Computed values

Crystal & Space group & Case & Theory & DOS within ~0.4 eV of E$_F$ [states/eV per atom] \\
\hline
Al$_2$VTi$_3$C$_2$ & P3m1 & N-on-C substitution (next to 3 Ti and 3 V), 12.5% N & PBEsol & 0.457 \\